{"formula": "ThReAl", "sg": "Imma", "xc": "r2SCAN+rVV10", "mean atomic volume [A^3/atom]": 19.8}